DFT results

BaScN3 in Pm-3m was studied in r2SCAN+SOC, where its near-Fermi-level density of states (DOS, window half-width ≈ 0.4 eV) equals 1.064 states/eV per atom.
Within r2SCAN, barium titanium trisulfide (BaTiS3) in Pm-3m is found to have a near-Fermi-level density of states (DOS, window half-width ≈ 0.4 eV) of 0.217 states/eV per atom.
Within HSE06, CMo2 in P-3m1 is found to have a near-Fermi-level density of states (DOS, window half-width ≈ 0.4 eV) of 0.414 states/eV per atom.
Ti2Si in P4/nmm was studied in v2-sregTM, where its near-Fermi-level density of states (DOS, window half-width ≈ 0.4 eV) equals 0.881 states/eV per atom.
Within LDA, ordered Zr0.5Ti0.5Te0.25S0.25Se1.5 in Pm (m/n superlattice, m = 1, n = 1) is found to have a near-Fermi-level density of states (DOS, window half-width ≈ 0.4 eV) of 0.412 states/eV per atom.
indium monobismuthide (InBi) in P2/m (m/n superlattice, m = 3, n = 3) was studied in r2SCAN (remark: doubtful), where its near-Fermi-level density of states (DOS, window half-width ≈ 0.4 eV) equals 0.424 states/eV per atom.
Within PBEsol, Y5C in R-3m is found to have a near-Fermi-level density of states (DOS, window half-width ≈ 0.4 eV) of 1.169 states/eV per atom and a largest normal-mode wavenumber at the simulation cell's Brillouin-zone center of 412.9 cm^-1.
Pd2In3 in P-3m1 was studied in r2SCAN, where its near-Fermi-level density of states (DOS, window half-width ≈ 0.4 eV) equals 0.267 states/eV per atom.
Within BEEF-vdW, indium monoantimonide (InSb) in P4/nmm is found to have a near-Fermi-level density of states (DOS, window half-width ≈ 0.4 eV) of 0.353 states/eV per atom.
Within r2SCAN, delta′-niobium(III) nitride is found to have a near-Fermi-level density of states (DOS, window half-width ≈ 0.4 eV) of 0.193 states/eV per atom.
TaRhCuPt3 in R3m was studied in HSE06, where its near-Fermi-level density of states (DOS, window half-width ≈ 0.4 eV) equals 0.512 states/eV per atom.
SrCoPdGa in Pmm2 (m/n superlattice, m = 1, n = 1) was studied in PBEsol, where its near-Fermi-level density of states (DOS, window half-width ≈ 0.4 eV) equals 0.756 states/eV per atom, its spin polarisation in the vicinity of the Fermi level equals -47.30 % and its largest local magnetic moment (spin contribution) equals 1.102 Bohr magnetons.
Ti2GaC MAX phase in P63/mmc was studied in PBEsol, where its near-Fermi-level density of states (DOS, window half-width ≈ 0.4 eV) equals 0.382 states/eV per atom.
FeCoGaGe in P4/mmm (m/n superlattice, m = 2, n = 2) was studied in r2SCAN, where its near-Fermi-level density of states (DOS, window half-width ≈ 0.4 eV) equals 0.681 states/eV per atom, its spin polarisation in the vicinity of the Fermi level equals -35.86 % and its largest local magnetic moment (spin contribution) equals 1.825 Bohr magnetons.
Within HISS, ordered Mg0.5Cd0.5Y3Al2 in P4/mmm (m/n superlattice, m = 1, n = 1) is found to have a near-Fermi-level density of states (DOS, window half-width ≈ 0.4 eV) of 0.394 states/eV per atom.
Li2AuSb in F-43m was studied in LDA, where its near-Fermi-level density of states (DOS, window half-width ≈ 0.4 eV) equals 0.103 states/eV per atom.